Simulation summary

DFT-r2SCAN predicts that Y₂RuMg (P4/mmm) has a formation energy from the elements of -0.31 eV atom⁻¹.
DFT-PBEsol predicts that HfZrTi4 (Immm) has a calculated bandgap energy of 0.00 eV.
PET-MAD-S 1.6 (machine-learned potential) gives Be2Hg2Se3Te (R3m) a bulk modulus of 52 GPa.
DFT-PBEsol gives Cs3O4F (I4/mmm) a C33 of 41.81 GPa, a C44 of 4.50 GPa, a Poisson's ratio (Hill) of 0.318, a vL (polycrystal) of 2.742 km/s, a transverse acoustic velocity vT in polycrystalline form of 1.417 km/s and a Debye temperature from elastic constants of 165.1 K.
DFT (LDA) predicts that NaKF₂ (R3̄m) has a calculated minimum direct energy gap of 6.292 eV.
PET-OMAD-S (machine-learned potential) predicts that CuHg₂AlSeS₃ (Cm) has a formation energy from the elements of -0.47 eV atom⁻¹.
WC predicts that CuBiOTe (P4/nmm) has a DOS near EF (about ±0.2 eV) of 0.119 states/eV per atom.
vdW-DF-cx gives Y2N (R-3m) a DOS near EF (about ±0.2 eV) of 1.002 states/eV per atom.
r²SCAN+D3(BJ) predicts that ZnAsS3 (C2/m) (+1.5% biaxial strain in the (001) plane) has a lowest optical phonon frequency at Γ (imaginary shown as negative) of 49.01 cm-1.
DFT-r2SCAN predicts that MgZnO₂ (P3m1) (3 + 3 superlattice) has a theoretical density of 4.271 g/cm^3, an average distance from each atom to its closest neighbor of 1.971 angstrom, a cell length a of 3.259 angstrom, a cell length c of 15.43 angstrom, a mean nearest-neighbour (NN) distance of zinc for a coordination number of 4 of 1.980 angstrom and a mean nearest-neighbour (NN) distance of magnesium for a coordination number of 4 of 1.969 angstrom.
SevenNet-0 (machine-learned potential) predicts that IrTaO4 (I41md) has a formation energy from the elements of -1.89 eV atom⁻¹.
DFT-PBEsol predicts that chalcopyrite AgAlSe₂ (+2% uniaxial strain along [001]) (remark: doubtful) has a low-frequency dielectric constant of 9.6.
DFT-PBEsol gives AgCuIn₂S₄ (I4̄2m) a C44 of 29.57 GPa, a Poisson's ratio (Hill) of 0.363, a vL (polycrystal) of 4.460 km/s, a transverse acoustic velocity vT in polycrystalline form of 2.069 km/s and a Debye temperature from elastic constants of 246.8 K.
PET-MAD-S 1.6 (machine-learned potential) gives Cd₃ZnSe₃Te (P3m1) a formation energy from the elements of -0.73 eV atom⁻¹.
DFT-PBEsol gives Y3RuAl3Si2 (P-62m) a C33 of 190.7 GPa, a C44 of 100.1 GPa, a Poisson's ratio (Hill) of 0.214, a vL (polycrystal) of 6.350 km/s, a transverse acoustic velocity vT in polycrystalline form of 3.828 km/s and a Debye temperature from elastic constants of 472.8 K.
r²SCAN+rVV10 predicts that Fe₅Ga (Cmmm) (-1.6% biaxial strain in the (001) plane) has a net magnetic moment μ of 2.18 μ_B/atom.
DFT-r2SCAN predicts that 2H-ScCuO₂ (P6₃/mmc) (-3% uniaxial strain along [1-100]) has a low-frequency dielectric constant of 12.2.
DFT-HSE06 gives VW₂B₂ (P4/mbm) a lowest optical phonon frequency at Γ (imaginary shown as negative) of 113.6 cm-1.
evGW@r²SCAN gives Ca2NH (R-3m) a calculated minimum direct energy gap of 3.740 eV.
DFT-PBEsol predicts that Si₃Ge₂Sn (I4̄m2) has a formation energy from the elements of 0.07 eV atom⁻¹.
optB88-vdW gives RuSn (P6₃/mmc) a DOS near EF (about ±0.2 eV) of 0.804 states/eV per atom and an avg. Fermi velocity vF of 4.685 10⁵ m/s.
DFT-r2SCAN predicts that V3GaO8 (Cm) (-1.2% uniaxial strain along [010]) has a cell length a of 12.00 angstrom, a unit cell dimension b of 3.625 angstrom, a cell length c of 6.444 angstrom, a theoretical density of 4.343 g/cm^3, an average distance from each atom to its closest neighbor of 1.778 angstrom and a minimum first-shell distance around O of 1.651 angstrom.
HSE06+D3(BJ) gives PbCl4 (C2/c) a lowest optical phonon frequency at Γ (imaginary shown as negative) of 28.23 cm-1.
DFT-PBEsol predicts that antiperovskite La₃AlN (Pm3̄m) has a DOS near EF (about ±0.4 eV) of 0.579 states/eV per atom, a Hill-averaged shear modulus GH of 45.55 GPa, a Young's modulus E in the Hill approximation of 112.8 GPa, a C11 of 146.9 GPa, a C12 of 34.39 GPa and a C44 of 39.53 GPa.